Computed values

Eu₃Mn₂CmO₈ (Amm2, No. 38) | r²SCAN+U | electronic density of states N(EF) with SO coupling 1.30 per eV per atom
intermetallic Ti₈Sn (I4/mmm, No. 139) | DFT (r2SCAN) | electronic density of states N(EF) with SO coupling 1.08 per eV per atom
intermetallic Th₃Ni₃Sn₄ (I-43d, No. 220) | DFT (r2SCAN) | electronic density of states N(EF) with SO coupling 1.04 per eV per atom
intermetallic Ba₈NiAu₂Zn (P2/m, No. 10) | DFT (r2SCAN) | electronic density of states N(EF) with SO coupling 0.83 per eV per atom
Ta2Cr4Zn3N3 (C2/c) | DFT (r2SCAN) | electronic density of states N(EF) with SO coupling 0.38 per eV per atom | cohesive energy Ec including the spin-orbit interaction 4.45 eV atom⁻¹
intermetallic PdPtGa (Pnma, No. 62) | DFT (r2SCAN) | electronic density of states N(EF) with SO coupling 0.43 per eV per atom
CaPtSn (Pnma) | DFT (r2SCAN) | electronic density of states N(EF) with SO coupling 0.40 per eV per atom
SrLaPtAu (Amm2) | DFT (r2SCAN) | electronic density of states N(EF) with SO coupling 0.71 per eV per atom
tungsten ruthenium boride (W₂RuB₂) (Pnnm, No. 58) | DFT (r2SCAN) | electronic density of states N(EF) with SO coupling 0.56 per eV per atom | cohesive energy Ec including the spin-orbit interaction 7.04 eV atom⁻¹
Sr2AgAu3Bi4 (P-4m2) | r²SCAN+rVV10 | electronic density of states N(EF) with SO coupling 0.24 per eV per atom
Nb₂MoTe₂Se₄ (R3m, No. 160) | r²SCAN+rVV10 | electronic density of states N(EF) with SO coupling 0.37 per eV per atom
intermetallic Ca₂RhIrZn (Imm2, No. 44) | DFT (r2SCAN) | electronic density of states N(EF) with SO coupling 0.60 per eV per atom | cohesive energy Ec including the spin-orbit interaction 3.93 eV atom⁻¹
intermetallic SrPt₄Ga₂Al (R-3m, No. 166) | DFT (r2SCAN) | electronic density of states N(EF) with SO coupling 0.43 per eV per atom
Sr₂Rh₄Ge₃Sb (P-4m2, No. 115) | DFT (r2SCAN) | electronic density of states N(EF) with SO coupling 0.48 per eV per atom
Ag2PbRhCl8 (P-1) | r²SCAN+rVV10 | electronic density of states N(EF) with SO coupling 0.42 per eV per atom
BiScSbO6 (P-31c) | DFT (r2SCAN) | electronic density of states N(EF) with SO coupling 0.29 per eV per atom
intermetallic ScMn₂Pt₉ (P4/mmm, No. 123) | DFT (r2SCAN) | electronic density of states N(EF) with SO coupling 0.75 per eV per atom | cohesive energy Ec including the spin-orbit interaction 5.42 eV atom⁻¹
AuGeTe₄ (C2/m, No. 12) | r²SCAN+rVV10 | electronic density of states N(EF) with SO coupling 0.48 per eV per atom
Cs₂VI₅Cl (Cm, No. 8) | r²SCAN+U+rVV10 | electronic density of states N(EF) with SO coupling 0.65 per eV per atom
intermetallic La₂HfFe₉ (R-3m, No. 166) | DFT (r2SCAN) | electronic density of states N(EF) with SO coupling 0.76 per eV per atom | cohesive energy Ec including the spin-orbit interaction 4.47 eV atom⁻¹
neptunium ruthenium germanide (Np₄Ru₇Ge₆) (Im-3m, No. 229) | DFT (r2SCAN) | electronic density of states N(EF) with SO coupling 0.62 per eV per atom
scandium platinum silicide (ScPtSi₃) (Cmmm, No. 65) | DFT (r2SCAN) | electronic density of states N(EF) with SO coupling 0.24 per eV per atom | cohesive energy Ec including the spin-orbit interaction 5.29 eV atom⁻¹
intermetallic MgTiTa (P4/nmm, No. 129) | DFT (r2SCAN) | electronic density of states N(EF) with SO coupling 0.81 per eV per atom | cohesive energy Ec including the spin-orbit interaction 4.56 eV atom⁻¹
intermetallic ScMnPdPt (F-43m, No. 216) | DFT (r2SCAN) | electronic density of states N(EF) with SO coupling 0.48 per eV per atom
intermetallic Pt₅GaSn (P4/mmm, No. 123) | DFT (r2SCAN) | electronic density of states N(EF) with SO coupling 0.45 per eV per atom
Na₆IF₁₂ (R-3, No. 148) | DFT (r2SCAN) | electronic density of states N(EF) with SO coupling 0.27 per eV per atom
Dy9Sb5O5 (P4/n) | DFT (r2SCAN) | electronic density of states N(EF) with SO coupling 0.23 per eV per atom
V2Ru3Ir3 (P-6m2) | DFT (r2SCAN) | electronic density of states N(EF) with SO coupling 1.07 per eV per atom | cohesive energy Ec including the spin-orbit interaction 6.20 eV atom⁻¹
yttrium indium telluride (Y₃InTe) (P2₁/m, No. 11) | r²SCAN+rVV10 | electronic density of states N(EF) with SO coupling 0.55 per eV per atom
yttrium nickel tin germanide (Y₄Ni₂SnGe₄) (C2/m, No. 12) | DFT (r2SCAN) | electronic density of states N(EF) with SO coupling 0.41 per eV per atom
HfMnRhPt (I-4m2) | DFT (r2SCAN) | electronic density of states N(EF) with SO coupling 0.44 per eV per atom | cohesive energy Ec including the spin-orbit interaction 5.77 eV atom⁻¹
intermetallic YIrGa₄ (Pmma, No. 51) | DFT (r2SCAN) | electronic density of states N(EF) with SO coupling 0.28 per eV per atom